Computed values

orthorhombic Al2N3Y (Pmmm, orthorhombic); PET-OMat-S (machine-learned potential); highest Gamma-point phonon wavenumber of the calculated cell: 730.2 cm^-1